Simulation summary

1. HfSnS4 (Cmmm), +1.5% uniaxial strain along [100], other dimensions held: PBEsol mean distance to the nearest neighbour 2.508 Å, shortest distance from S to its first shell of neighbours 2.494 Å, longest distance from S to its first shell of neighbours 2.636 Å